| Crystal | Space group | Case | experiment | Method | Result |
|---|---|---|---|---|---|
| NbW2MoSe8 | Pmm2 | neutral Nb interstitial, 24-atom cell | - | PBE+D3(BJ) | maximum atomic displacement in the host lattice 0.223 Å |
| brucite (MgH2O2) | - | two-dimensional (2D) nanosheet, 2 layers | - | r²SCAN+D4 | valence band maximum below the vacuum level 4.76 eV |
| ZrTiGe2Si2 | C2 | (100) surface, 4.4 Å film | - | r2SCAN | density of states N(E) averaged over approximately E_F ± 0.2 eV 0.527 states/eV per atom |
| Zn2SiO4-II | - | - | Zn2SiO4 (willemite, R-3): band gap 5.4 eV | HSE06 | calculated widest DOS gap near the Fermi level E_F 4.739 eV; calculated ε(lowest unoccupied) − ε(highest occupied) 4.739 eV |